crystal & symmetry & method & result \\
\hline
orthorhombic YNiGa4 & Cmcm, no. 63 & DFT (r2SCAN) & rms Fermi velocity 7.03 10⁵ m/s; largest plasma frequency divided by the smallest 1.51 \\
cubic LiIrGa2 & Fm-3m, no. 225 & DFT (r2SCAN) & rms Fermi velocity 9.19 10⁵ m/s \\
tetragonal TiCo2Rh & P4/mmm, no. 123 & DFT (r2SCAN) & rms Fermi velocity 4.02 10⁵ m/s; majority-spin plasma frequency squared minus minority-spin plasma frequency squared -8.7 eV² \\
orthorhombic ThMn2AlSi2 & Cmmm, no. 65 & DFT (r2SCAN) & rms Fermi velocity 3.09 10⁵ m/s; majority-spin plasma frequency squared minus minority-spin plasma frequency squared 0.0 eV² \\
rhombohedral Th4Si3Te2 & R-3m, no. 166 & DFT (r2SCAN) & rms Fermi velocity 4.82 10⁵ m/s; middle plasma frequency divided by the lowest 2.7 \\
tetragonal Ta4NiSi & P4/mcc, no. 124 & DFT (r2SCAN) & rms Fermi velocity 2.29 10⁵ m/s \\
Y2Al & Pnma & DFT (r2SCAN) & rms Fermi velocity 2.72 10⁵ m/s \\
tetragonal LiCuTi2O3 & P4/mmm, no. 123 & DFT (r2SCAN) & rms Fermi velocity 4.68 10⁵ m/s \\
hexagonal Sc6IrTe2 & P-62m, no. 189 & DFT (r2SCAN) & rms Fermi velocity 1.77 10⁵ m/s \\
tetragonal MnFe2As & P4/mmm, no. 123 & DFT (r2SCAN) & rms Fermi velocity 4.52 10⁵ m/s; majority-spin plasma frequency squared minus minority-spin plasma frequency squared 14.2 eV² \\
orthorhombic YPaIr2Ge4 & Immm, no. 71 & DFT (r2SCAN) & rms Fermi velocity 3.04 10⁵ m/s \\
K3Pd6B2 & R-3m & DFT (r2SCAN) & rms Fermi velocity 5.67 10⁵ m/s; middle plasma frequency divided by the lowest 1.5 \\